Simulation summary

[r2SCAN] Ba2Ca2Ag4AsP3 (Cm): average distance from As to its 3 nearest neighbors = 2.620 Å, average distance from P to its 3 nearest neighbors = 2.556 Å
[r2SCAN+D3(BJ)] AsPS3 (Pc): average distance from As to its 3 nearest neighbors = 2.281 Å, average distance from P to its 3 nearest neighbors = 2.132 Å
[r2SCAN] ordered LaZnAs0.5P0.5 (C2/m): average distance from As to its 3 nearest neighbors = 2.430 Å, average distance from P to its 3 nearest neighbors = 2.347 Å
[r2SCAN+D3(BJ)] Bi7AsS12 (Pm): average distance from As to its 3 nearest neighbors = 2.411 Å, average distance from Bi to its 3 nearest neighbors = 2.688 Å
[r2SCAN] GaB4AsP3Sb (P1): average distance from As to its 3 nearest neighbors = 2.095 Å
[r2SCAN] GaB4As2P2Sb (P1): average distance from As to its 3 nearest neighbors = 2.096 Å
[r2SCAN] Sr4Pd4SbAs3 (Imm2): average distance from As to its 3 nearest neighbors = 2.481 Å
[HSE06] RbAsS2 (Cc): average distance from As to its 3 nearest neighbors = 2.270 Å